DFT results

When Y3InS6 (space group Pnnm) (at 600 K) is calculated with DFT-r2SCAN, the median free path (heat carriers) is 3.3 nm, the median speed (heat carriers) is 2.2 km/s and the median lifetime (heat carriers) is 1.6 ps.
When Na2Cu3Ge4O12 (space group P-1) (T = 600 K) is calculated with DFT-r2SCAN, the median speed (heat carriers along the worst direction) is 1.1 km/s and the median lifetime (heat carriers along the worst direction) is 2.4 ps.
When Ge3SiO8 (space group P3221) is calculated with DFT-r2SCAN, the highest mode slope is 0.0 cm-1/GPa, the highest mode Gruneisen parameter is 0.00, the least Gruneisen parameter of modes from 50 cm-1 is -0.5 and the bulk modulus is 42 GPa.
We ran DFT-r2SCAN on TcP3 (space group Pnma) and found that its Frohlich coupling (hole) is 0.36 and its Frohlich coupling (electron) is 0.34.
We ran r²SCAN + SOC on n-type conduction in Ba2PdO3 (space group Immm) (remark: The undoped crystal's own electrons and holes change the coefficient by 10 μV/K or more up to 10¹⁸ per cm³ at 300 K, up to 10¹⁹ at 600 K and up to 10²⁰ at 900 K, and the second set's often at heavier doping and lower temperature too. Those values hang on the gap, and on giving electrons and holes the same relaxation time. r2SCAN usually makes a gap too narrow. HSE06 gives these bands a gap of 1.70 eV) and found that its Seebeck coefficient at 300 K (doping 1e+18 per cm³) is -505 μV/K, its Seebeck coefficient at 300 K (doping 1e+19 per cm³) is -332 μV/K, its Seebeck coefficient at 300 K (doping 1e+20 per cm³) is -155 μV/K and its Seebeck coefficient at 300 K (doping 1e+21 per cm³) is -46 μV/K.
As measured, GaTe (C2/m) has an electronic permittivity of 6.2. We ran r²SCAN and r²SCAN+rVV10 on GaTe (space group R-3m) and found that its electronic permittivity is 8.65, its ionic permittivity is 1.83, its refractive index is 2.94, its birefringence is 0.359, its reflectance below the gap is 0.243 and its electronic polarisability is 10.4 Å³ per formula unit.
We ran r²SCAN+rVV10 on RbCuMnTe2 (space group I-4m2) and found that its highest phonon frequency is 215 cm-1, its highest longitudinal phonon frequency at gamma is 215 cm-1, its mean phonon frequency is 104 cm-1, its Debye temperature of the mean phonon frequency is 200 K, its widest phonon gap is 52 cm-1 and its zero point energy is 19.4 meV/atom.
When RhBr3 (space group C2/m) is calculated with r²SCAN and r²SCAN+rVV10, the highest polar longitudinal frequency is 259 cm-1.
When Mg2GaSbO6 (space group R3) is calculated with DFT-r2SCAN, the largest shear thickness coupling k2 is 3.2 %, the largest clamped film e31f is 0.53 C/m² and the largest harvesting figure is 3.0 GPa.
When BaAg2SnS4 (space group I222) (T = 300 K) is calculated with DFT-r2SCAN, the lattice thermal conductivity (a) is 0.76 W/(m K), the lattice thermal conductivity (b) is 0.52 W/(m K) and the lattice thermal conductivity (c) is 0.75 W/(m K).
We ran DFT-r2SCAN on Sr2GaGeN (space group P21/m) (T = 300 K) and found that its lattice thermal conductivity is 3.9 W/(m K), its isotopically pure lattice thermal conductivity is 3.9 W/(m K), its lattice thermal conductivity in 100 nm grains is 2.7 W/(m K), its lattice thermal diffusivity is 2.4 mm²/s, its isochoric heat capacity is 1.63 MJ/(m³ K) and its heat capacity weighted anharmonic linewidth percent of frequency is 1.8.
When tetragonal LaVO4 is calculated with DFT-r2SCAN, the percent change of axes for 1 percent of volume (a) is 0.43 and the percent change of axes for 1 percent of volume (c) is 0.15.
When ZrS (space group P4/nmm) (T = 300 K) is calculated with DFT-r2SCAN, the median speed (heat carriers along the worst direction) is 1.5 km/s and the median lifetime (heat carriers along the worst direction) is 2.9 ps.
We ran DFT-r2SCAN on KLiO (space group Cmce) and found that its vibrational free energy (50 K) is 56 meV/atom, its vibrational free energy (100 K) is 53 meV/atom, its vibrational free energy (200 K) is 40 meV/atom, its vibrational free energy (298 K) is 19 meV/atom, its vibrational free energy (600 K) is -84 meV/atom and its vibrational free energy (1000 K) is -277 meV/atom.
We ran DFT-HSE06 on KOH·H2O (space group P21/c) and found that its electronic permittivity is 2.21, its refractive index is 1.49, its birefringence is 0.041, its reflectance below the gap is 0.038 and its electronic polarisability is 4.21 Å³ per formula unit.
When B2 VRu (T = 600 K) is calculated with DFT-r2SCAN (remark: metallic, and in good metals electrons carry most of the heat; the lattice part leaves out scattering by electrons, so may be too high), the lattice thermal conductivity is 7.6 W/(m K), the isotopically pure lattice thermal conductivity is 7.7 W/(m K), the lattice thermal conductivity in 100 nm grains is 6.6 W/(m K), the lattice thermal diffusivity is 2.5 mm²/s, the isochoric heat capacity is 3.03 MJ/(m³ K) and the heat capacity weighted anharmonic linewidth percent of frequency is 2.5.